SiGe5N8 [Pm], -0.75% uniaxial strain along [001]
functional: WC
computed smallest direct gap: 2.522 eV

MnFeNi6 [P4/mmm]
functional: PET-OMat-S (machine-learned potential)
shear modulus (Hill average): 93.05 GPa
Young's modulus (Hill average): 238.0 GPa
elastic constant C11: 334.4 GPa
elastic constant C12: 63.46 GPa
elastic constant C13: 142.7 GPa
elastic constant C33: 249.8 GPa